First-principles data

crystal & case & theory & remark & result \\
\hline
Ga-Zn-O in the amorphous phase (Ga:Zn at. ratio 5:1) & Ga atom (bonded to 5 O; 3.25 Å from the defect) at an O vacancy holding two H (charge +2; as one H on metal and a hydroxyl; the missing O was bonded to 3 Ga; nearest metals Ga at 1.8 Å, Ga at 2.0 Å, Ga at 2.2 Å, Ga at 3.1 Å and Zn at 3.6 Å) & r²SCAN & such values missed their lab check; a learned potential made the glass & NQCC C_Q for Ga-71 8.4 MHz; electric field gradient asymmetry parameter 0.52 \\
In-Ga-O in the amorphous phase (In:Ga at. ratio 1:5) & Ga atom (bonded to 5 O; to 4 O without the defect; 2.29 Å from the defect) at interstitial H (charge -1; as a hydroxyl; nearest metals Ga at 2.3 Å, Ga at 2.7 Å, Ga at 2.7 Å, Ga at 2.7 Å and In at 2.8 Å) & r²SCAN & such values missed their lab check; a learned potential made the glass; metals trap two of the electrons, and in HSE06 such forms are almost never as stable as charge +1; includes a lasting rearrangement of the glass & NQCC C_Q for Ga-71 9.4 MHz; electric field gradient asymmetry parameter 0.75 \\
amorphous Ga$_2$O$_3$ & Ga atom (bonded to 4 O; 2.82 Å from the defect) at interstitial H (charge -1; as H on metal; nearest metals Ga at 1.5 Å, Ga at 2.2 Å, Ga at 2.7 Å, Ga at 2.8 Å and Ga at 2.9 Å) & LAK on r2SCAN geometries & such values missed their lab check; a learned potential made the glass; usually not the lowest form at this charge & NQCC C_Q for Ga-71 -10.9 MHz \\
Ga-Zn-O in the amorphous phase (Ga:Zn at. ratio 2:1) & Ga atom (bonded to 4 O; 3.41 Å from the defect) at interstitial H (charge -1; as H on metal; nearest metals Ga at 1.6 Å, Ga at 3.3 Å, Ga at 3.4 Å, Ga at 3.5 Å and Ga at 3.5 Å) & HSE06 on r2SCAN geometries & such values missed their lab check; a learned potential made the glass; usually not the lowest form at this charge & NQCC C_Q for Ga-71 -25.8 MHz \\